Computed values

Crystal & Symmetry & System & measured & Method & Remark & Calculated band gap [eV] \\
\hline
NbWS3Te & P3m1 & -1% biaxial strain in the (0001) plane & - & rev-vdW-DF2 & - & 0.00 \\
ZnSnO$_{2}$ & P4mm & - & - & HSE06@PBE & - & 2.21 \\
ordered In$_{0.5}$Ga$_{0.5}$As & Aem2 & uniaxial ε_[001] = -1.5%, ε$_{⊥}$ = 0 & In0.5Ga0.5As (alloy): band gap 0.8 eV (polycrystal, 100 K, direct, n = 5e16 to 2.5e18 cm-3, photoconductivity) & PBE0 & - & 1.53 \\
CsCaI3 & Pnma & on the lattice of RbCaI3 & - & PBE0@PBE & - & 5.34 \\
ordered W$_{0.5}$Mo$_{0.5}$O$_{3}$ & P4mm & (001) plane strained biaxially by -1.5%, remaining dimensions unchanged & - & PBEsol0 & - & 1.89 \\
LaYNb$_{2}$O$_{8}$ & C2 & - & - & WC & - & 3.72 \\
zirconium orthogermanate & Cmmm & - & - & GGA-PBE & - & 1.45 \\
lutetium chromite & Pnma & at p = 3 GPa & - & PBE0 & not the ground state & 5.01 \\